{"compound": "monoclinic Sr2Sc2Ag2TeSe5", "space_group": "Cm, No. 8", "method": "PET-OMat-S+D3(BJ) (machine-learned potential)", "formation energy [eV atom⁻¹]": -1.4}
{"compound": "rhombohedral Co4Ni2Al9", "space_group": "R3, No. 146", "method": "PET-OMat-S (machine-learned potential)", "formation energy [eV atom⁻¹]": -0.5}
{"compound": "Y3Sc7", "space_group": "C2/m", "method": "PBEsol", "formation energy [eV atom⁻¹]": 0.1}
{"compound": "LaB2C", "space_group": "R-3m", "method": "PBEsol", "formation energy [eV atom⁻¹]": -0.5}
{"compound": "In4AlP2As3", "space_group": "Cm", "method": "rMS-RPBEl", "remark": "doubtful: it includes the strain energy of another functional's geometry", "formation energy [eV atom⁻¹]": -0.3}
{"compound": "orthorhombic BaScAgS2Se", "space_group": "Cmcm, No. 63", "method": "MACE-MPA-0 (machine-learned potential)", "formation energy [eV atom⁻¹]": -1.5}
{"compound": "Ga2Te3", "space_group": "Cc", "method": "r²SCAN", "formation energy [eV atom⁻¹]": -0.4, "experimental value": "Ga2Te3 (F-43m): formation enthalpy -199 kJ/mol (298 K, calorimetry)"}
{"compound": "Y8Cu3Au3Zn2", "space_group": "I4/mmm", "method": "r²SCAN+rVV10", "formation energy [eV atom⁻¹]": -0.5}
{"compound": "Cd2Zn4STe5", "space_group": "Cm", "method": "r²SCAN", "formation energy [eV atom⁻¹]": -0.6}
{"compound": "FeCo3Ni8", "space_group": "P-31m", "method": "LDA", "remark": "doubtful: it includes the strain energy of another functional's geometry", "formation energy [eV atom⁻¹]": 0.0}
{"compound": "tetragonal Zr8GaCo3", "space_group": "P422, No. 89", "method": "MACE-MPA-0 (machine-learned potential)", "formation energy [eV atom⁻¹]": -0.3}
{"compound": "monoclinic Ca2Pd2Au3", "space_group": "C2/m, No. 12", "method": "vdW-DF3-opt1", "remark": "doubtful: it includes the strain energy of another functional's geometry", "formation energy [eV atom⁻¹]": -0.7}
{"compound": "hexagonal Sc6MnBi2", "space_group": "P-62m, No. 189", "method": "LDA", "remark": "doubtful: it includes the strain energy of another functional's geometry", "formation energy [eV atom⁻¹]": -0.5}
{"compound": "monoclinic HfNbSn2S8", "space_group": "Pm, No. 6", "system": "isolated sheet, 1-layer slab", "method": "r²SCAN+D3(BJ)", "formation energy [eV atom⁻¹]": -1.0}
{"compound": "monoclinic CuGeO3 (copper germanate)", "space_group": "P21/c, No. 14", "method": "HSE06", "formation energy [eV atom⁻¹]": -1.3}
{"compound": "orthorhombic Y3NbO7", "space_group": "C2221, No. 20", "method": "WC", "remark": "doubtful: it includes the strain energy of another functional's geometry", "formation energy [eV atom⁻¹]": -3.5}
{"compound": "tetragonal Mg6CoNiAu4", "space_group": "I4/mmm, No. 139", "method": "SevenNet-l3i5 (machine-learned potential)", "formation energy [eV atom⁻¹]": -0.4}
{"compound": "CaNi2Pd2Ga6", "space_group": "Amm2", "method": "AM05", "remark": "doubtful: it includes the strain energy of another functional's geometry", "formation energy [eV atom⁻¹]": -0.5}
{"compound": "tetragonal CaMgGa3", "space_group": "I-4m2, No. 119", "method": "LDA", "remark": "doubtful: it includes the strain energy of another functional's geometry", "formation energy [eV atom⁻¹]": -0.4}
{"compound": "tetragonal W5Mo4", "space_group": "I4/mmm, No. 139", "method": "HSE06", "remark": "doubtful: it includes the strain energy of another functional's geometry", "formation energy [eV atom⁻¹]": 0.0}
{"compound": "hexagonal Ti4GaC2S", "space_group": "P-6m2, No. 187", "method": "r²SCAN", "formation energy [eV atom⁻¹]": -1.2}
{"compound": "rhombohedral Ti2TaMo2", "space_group": "R-3m, No. 166", "method": "r²SCAN+SOC", "formation energy [eV atom⁻¹]": -0.1}
{"compound": "rhombohedral Ti3Mo2", "space_group": "R-3m, No. 166", "method": "N12", "remark": "doubtful: it includes the strain energy of another functional's geometry", "formation energy [eV atom⁻¹]": -0.1}
{"compound": "antifluorite lithium sulfide", "method": "vdW-DF", "remark": "doubtful: it includes the strain energy of another functional's geometry", "formation energy [eV atom⁻¹]": -1.5, "experimental value": "formation enthalpy -441.4 kJ/mol (298.15 K)"}